crystal & symmetry & theory & remark & result \\
\hline
MgHg$_2$WN$_4$ & I$\bar{4}$2m & BLYP & - & hole effective mass (harmonic mean over directions) 2.980 m0 \\
GeHfO$_4$ & Cmmm & mBJ & - & hole effective mass (harmonic mean over directions) 2.005 m0 \\
Bi$_4$SeS$_3$Te$_2$ & Pm & r2SCAN+D3(BJ) & - & hole effective mass (harmonic mean over directions) 0.853 m0; highest phonon frequency at q = 0 for the cell used in the calculation 235.2 cm^-1; excess enthalpy over a mechanical mixture of R$\bar{3}$m Bi$_2$Se$_2$Te and R$\bar{3}$m Bi$_2$S$_2$Te 0.505 meV atom⁻¹ \\
LiRhS$_2$ & P$\bar{3}$m1 & AM05 & - & hole effective mass (harmonic mean over directions) 1.175 m0 \\
scandium orthoaluminate & Pmn2$_1$ & HLE17 & doubtful & hole effective mass (harmonic mean over directions) 3.327 m0 \\
Al2TeSe4 & I4/m & r²SCAN & - & hole effective mass (harmonic mean over directions) 0.957 m0 \\
Pb$_3$Sn$_2$Se$_4$Te & R3m & r²SCAN & - & hole effective mass (harmonic mean over directions) 0.121 m0 \\
NbIO$_4$F$_2$ & P1 & HSE06+D3(BJ) & doubtful & hole effective mass (harmonic mean over directions) 1.235 m0 \\
CuAl$_3$P$_2$Te$_2$ & P$\bar{4}$m2 & PBEsol & doubtful & hole effective mass (harmonic mean over directions) 0.350 m0 \\
LiYSSe & R3m & LMBJ & - & hole effective mass (harmonic mean over directions) 1.046 m0 \\
sodium azide & I4/mcm & PBEsol & - & hole effective mass (harmonic mean over directions) 1.494 m0; Voigt–Reuss–Hill shear modulus 16.31 GPa; E$_{Hill}$ 41.82 GPa; single-crystal elastic constant C11 62.33 GPa; single-crystal elastic constant C12 46.44 GPa \\
BaMgC$_2$O$_6$ & R$\bar{3}$ & OFR2 & doubtful & hole effective mass (harmonic mean over directions) 2.301 m0 \\
GdGaO3 & R-3c & PBEsol+SOC & doubtful & hole effective mass (harmonic mean over directions) 1.804 m0 \\
Au2HgSSe3Sn & Cm, monoclinic & r²SCAN & - & hole effective mass (harmonic mean over directions) 0.492 m0 \\
BaCa$_4$Bi$_2$O$_2$ & Pmm2 & r²SCAN & - & hole effective mass (harmonic mean over directions) 0.221 m0; highest phonon frequency at q = 0 for the cell used in the calculation 432.0 cm^-1 \\
Cu$_2$HfBr$_6$ & R$\bar{3}$ & PBEsol & doubtful & hole effective mass (harmonic mean over directions) 1.008 m0 \\